DFT results

Within r²SCAN, RhIrO$_4$ (space group Cmm2) is found to have a formation energy from the elements of -0.98 eV/atom.
Within r²SCAN, Cs$_2$Np$_2$O$_7$ (space group C2/m) is found to have a formation energy from the elements of -2.85 eV/atom.
KAgS (space group Cmcm) was studied in PBE, where its formation energy from the elements equals -0.69 eV/atom.
Within r2SCAN+rVV10, ordered Cs$_{0.5}$Rb$_{0.5}$CdI$_3$ (space group P6$_3$/mmc) is found to have a formation energy from the elements of -1.10 eV/atom.
Within r2SCAN+U+rVV10, K4VBr6 (space group Im-3m) is found to have a formation energy from the elements of -1.72 eV/atom.
Within HSE06, AgGa$_3$Te$_5$ (space group P1) is found to have a formation energy from the elements of -0.42 eV/atom.
CrRu$_2$O$_6$ (space group P4$_2$/mnm) was studied in PBEsol, where its formation energy from the elements equals -1.38 eV/atom.
Within r²SCAN, LaYS$_3$ (space group Fddd) is found to have a formation energy from the elements of -2.37 eV/atom.
Within r2SCAN+rVV10, ordered CoI$_{0.75}$Br$_{2.25}$ (space group R$\bar{3}$) is found to have a formation energy from the elements of -0.41 eV/atom.
Within r2SCAN+U+rVV10, CsMn$_3$O$_6$ (space group C2/m) is found to have a formation energy from the elements of -1.96 eV/atom.
GaCrV$_2$O$_6$ (space group P1) was studied in r2SCAN+U, where its formation energy from the elements equals -2.37 eV/atom.
SrBC2Cl (space group P1, #1) was studied in r²SCAN, where its formation energy from the elements equals -1.06 eV/atom.
Within r²SCAN, V$_5$IrSi$_2$ (space group C2) is found to have a formation energy from the elements of -0.61 eV/atom.
When LiBr (Fm-3m) is measured, the formation enthalpy is -83.7 kcal/mol (single crystal, 298 K). Within PBE, NaCl-type LiBr is found to have a formation energy from the elements of -1.55 eV/atom.
Within r²SCAN, FeRuSi$_2$ (space group Fm$\bar{3}$m) is found to have a formation energy from the elements of -0.39 eV/atom.
Within r²SCAN, Mg2Ir5AlB2 (space group P4/mbm) is found to have a formation energy from the elements of -0.67 eV/atom.
TiVCl$_6$ (space group R$\bar{3}$) was studied in PBE, where its formation energy from the elements equals -1.41 eV/atom.
Within r²SCAN, Li$_2$MgSnS$_4$ (space group Pc) is found to have a formation energy from the elements of -1.22 eV/atom.
Within PBE, HfPd$_2$ (space group I4/mmm) is found to have a formation energy from the elements of -0.79 eV/atom.
PbBeO$_2$ (space group C222$_1$) was studied in r2SCAN+rVV10, where its formation energy from the elements equals -1.89 eV/atom.
Within r2SCAN+rVV10, CsBrF2 (space group R-3m) is found to have a formation energy from the elements of -1.95 eV/atom.
Experiment gives V2O3 (R-3c) a formation enthalpy of -290 kcal/mol (298 K). Within r2SCAN+U, corundum-type V2O3 (space group R-3c) is found to have a formation energy from the elements of -2.51 eV/atom.
Within r²SCAN, NaRh$_2$B$_2$ (space group Fddd) (NM calculation) is found to have a formation energy from the elements of -0.33 eV/atom.
Within r²SCAN, U$_2$Ni$_3$Be (space group P6$_3$/mmc) is found to have a formation energy from the elements of -0.27 eV/atom.
TiNbBe2 (space group Fm-3m) was studied in PBE, where its formation energy from the elements equals -0.03 eV/atom.
Within r2SCAN+rVV10, Lu$_5$Si$_6$O$_{17}$I$_5$ (space group Fmmm) is found to have a formation energy from the elements of -2.98 eV/atom.
B$_7$Se$_3$ (space group C2/m) was studied in r2SCAN+rVV10, where its formation energy from the elements equals -0.20 eV/atom.
Ba$_2$Ag$_{17}$ (space group R$\bar{3}$m) was studied in r2SCAN+rVV10, where its formation energy from the elements equals -0.09 eV/atom.
Mg$_2$Rh$_3$Pt (space group P4/mmm) was studied in r²SCAN, where its formation energy from the elements equals -0.40 eV/atom.
Within r2SCAN+rVV10, SrGe$_3$Br$_5$ (space group P$\bar{3}$m1) is found to have a formation energy from the elements of -1.02 eV/atom.
Within r2SCAN+rVV10, CsNbCl$_6$ (space group P6$_3$mc) is found to have a formation energy from the elements of -1.83 eV/atom.
Gd$_6$PdGa$_3$ (space group Amm2) was studied in r²SCAN, where its formation energy from the elements equals -0.57 eV/atom.